## α-cristobalite SiO2(101) slab terminated with F at an areal density of 4.9 nm⁻², etch step (*O)SiF3 + COF2(g) → *OCOF + SiF4(g) (COF2 breaking the last Si-O back bond; once the site has reacted with 2 HF), simulation cell of 1.63 nm²
HSE06-D3(BJ)//r2SCAN+rVV10 with a CCSD(T) cluster correction results
remark: r2SCAN+rVV10 missed its lab check on barriers
ΔE‡ relative to the adsorbed reactants: 2.33 eV
saddle-point energy relative to the separated-reactant asymptote: 1.96 eV
backward barrier from the surface-bound products: 2.26 eV

## Si(100)-(2×1), with one H on each dimer atom, reaction Si-H* + PH2(tBu) → Si-PH(tBu)* + H2 (PH2(tBu) = (tert-butyl)phosphine), 1.18 nm² cell
r2SCAN+rVV10 results
remark: this method missed its lab check on barriers
transition-state energy relative to the adsorbed state: 1.85 eV
ΔE‡ relative to the separated reactants: 1.53 eV

## β-Si3N4(0001) terminated with 6.0 NH2 and 6.0 NH groups per nm², reaction N-Ti(NMe2)3* + NH3 → N-Ti(NH2)(NMe2)2* + HNMe2 (co-reactant's ligand exchange; following N-H* + Ti(NMe2)4 → N-Ti(NMe2)3* + HNMe2; the grafted Ti is bonded to one NH of the surface), A = 1.50 nm² per surface cell
ωB97M-V//r2SCAN+rVV10 with a CCSD(T) cluster correction results
remark: r2SCAN+rVV10 missed its lab check on barriers
forward reaction barrier from the adsorbed state: 0.98 eV
ΔETS with reactants at infinite separation as reference: 0.59 eV
backward barrier from the adsorbed products: 0.33 eV

## otherwise Cl-terminated Si(001)-(2×1) with rebonded SB steps, reaction CH3* + H* → CH4(g) (recombinative desorption) at two neighbouring rebonded atoms at a step's foot (Si-CH3 and Ge-H), A = 4.73 nm² per surface cell
r2SCAN+rVV10 results
remark: this method missed its lab check on barriers
ΔE‡: 2.65 eV
backward barrier from the adsorbed products: 0.90 eV

## AlN(10-10) clean surface, reaction Hf(NMe2)4 → Hf(NMe2)3* + NMe2* (dissociative adsorption), A = 0.93 nm² per surface cell
r2SCAN+rVV10 results
remark: this method missed its lab check on barriers; a barrierless path may exist; a higher saddle may lie on the way; a lower path may exist; crowded by its periodic images; the saddle covers only a later part of the step
activation barrier from the start of the path: 0.28 eV
ΔETS with reactants at infinite separation as reference: -5.12 eV
energy barrier of the reverse step: 0.20 eV

## Si(001)-(2×1) with spectator H adatoms and a single Ga atom buried directly below the reaction site, reaction SiH2Cl2(g) → SiH2Cl* + Cl* (dissociative adsorption) at the two atoms of one dimer (bare Si and bare Si), A = 2.36 nm² per surface cell
rev-vdW-DF2//r2SCAN+rVV10 results
remark: r2SCAN+rVV10 missed its lab check on barriers
forward reaction barrier from the adsorbed state: 0.38 eV
ΔETS with reactants at infinite separation as reference: -0.01 eV
energy barrier of the reverse step: 1.66 eV
overall barrier height, largest energy difference between any state and a later, higher one: 0.38 eV